formula & case & method & remark & result \\
\hline
clean Ru(0001) surface & reaction MoO2Cl2 → MoOCl2* + O* at a full inhibitor layer of trimethoxy(propyl)silane (bound by Si(nPr)(OMe)3 → SiC6H15O3* + ½ H2; 1.9 per nm²), 1.57 nm² cell & rev-vdW-DF2//r2SCAN+rVV10 & not checked against measurements; the inhibitors move aside, over an unknown barrier; the top may be a constrained point on the way into the layer & transition-state energy (relative to the separated reactants) -0.63 eV; shift of the transition-state energy by the inhibitor (inhibited less uninhibited surface, each at its best site) 1.89 eV \\
amorphous SiO2 with 4.1 OH per nm² & reaction O-[C6H15Si]* + HfCp(NMe2)3 → O-Hf(C5H5)(NMe2)2* + [C6H15Si]NMe2 (HfCp(NMe2)3 = (cyclopentadienyl)tris(dimethylamido)hafnium) at a full inhibitor layer of butyl(dimethylamino)dimethylsilane (bound by SiMe2(nBu)(NMe2) + H* → SiC6H15* + C2H7N; 2.1 per nm²), less one molecule per cell,, 1.45 nm² cell & HSE06-D3(BJ)//r2SCAN+rVV10 & not checked against measurements; from a constrained structure, not a true saddle; one patch of a glass that a learned potential made; the slab has a lower form & transition-state energy (relative to the separated reactants) 0.91 eV; activation barrier (from the adsorbed state) 2.01 eV \\
non-crystalline Al2O3 with 7.2 surface OH groups per square nanometer & reaction O-H* + MoO2Cl2 → O-MoO2Cl* + HCl at a full inhibitor layer of pyridine (bound by pyridine → pyridine*; 0.9 per nm²), 1.11 nm² cell & ωB97M-V//r2SCAN+rVV10 & not checked against measurements; one patch of a glass that a learned potential made; the slab has a lower form & transition-state energy (relative to the separated reactants) -0.82 eV; activation barrier (from the adsorbed state) 1.01 eV; reaction energy (from the separated reactants to the separated products) -1.12 eV \\
a-Si3N4 with 4.3 NH2/nm² and 4.3 NH/nm² & reaction N-[C2H6ClSi]* + MoCl5 → N-MoCl4* + [C2H6ClSi]Cl at a full inhibitor layer of dichlorodimethylsilane (bound by SiMe2Cl2 + H* → SiC2H6Cl* + HCl; 2.6 per nm²), less one molecule per cell,, 1.16 nm² cell & rev-vdW-DF2//r2SCAN+rVV10 & not checked against measurements; a structure isn't fully relaxed; from a constrained structure, not a true saddle; its edge-sharing tetrahedra may be unusually reactive; one patch of a glass that a learned potential made; the slab has a lower form & transition-state energy (relative to the separated reactants) 3.18 eV; activation barrier (from the adsorbed state) 4.23 eV \\